First-principles data

Hf₃Se [Cmcm] / GGA-PBEsol (remark: without LO-TO splitting) / highest Γ-point phonon frequency 214 cm⁻¹
Ge4Si3 [Cm], neutral Si vacancy (site 4 of 6), 42-atom cell, Ge-rich / r2SCAN+rVV10 (remark: doubtful: a label or description may not fit the structure that was computed) / defect formation energy 3.11 eV
chalcopyrite cadmium germanium arsenide, Li-for-Cd substitution, 1 of 8 replaced / GGA-PBEsol / energy of substitution -0.12 eV
BaSrTa₂N₂O₄ [Cm] / SCAN / orientationally averaged effective hole mass (harmonic average) 0.385 mₑ
Mo₂Re₂S₅Te₃ [Pm], Cl-for-S substitution (site 4 of 5), 1 of 10 replaced / r²SCAN / DOS within ~0.4 eV of EF 0.346 states/eV per atom
GaMoO₄F [P4/nmm] / GGA-PBEsol (remark: without LO-TO splitting) / highest Γ-point phonon frequency 981 cm⁻¹
ZrCo₂Al [Pm3̄m] / GGA-PBEsol / elastic stiffness coefficient c44 73.91 GPa / largest atomic spin magnetic moment 0.548 Bohr magnetons / isotropic Poisson ratio (VRH) 0.335 / longitudinal acoustic velocity (polycrystalline average) 5.694 km/s / polycrystalline shear wave velocity 2.834 km/s / Debye temperature from elastic constants 397.0 K
Zn₂ZrGe₂ (110) surface [Cmcm], film 11.2 angstroms in thickness / GGA-PBEsol / DOS within ~0.2 eV of EF 0.379 states/eV per atom
Be6NiZn [R-3m], (11-20) surface, 3.7 Å film / PET-OMat-S (machine-learned potential) / surface energy σ 1.54 J/m²
Ba₈AuAg₃ [R3̄m], neutral Ba vacancy defect (next to 2 Ag and 1 Au), supercell size: 24 atoms, reference: pure elements / r²SCAN / defect formation energy 1.58 eV
Ga₃Al₄P₇ [Imm2], Sn-for-Al substitution (site 1 of 2), 1 of 8 replaced / r²SCAN / energy of substitution 2.45 eV
AuCu₄In [F4̄3m], Sn-for-In substitution, 1 of 4 replaced / r²SCAN / energy of substitution 0.34 eV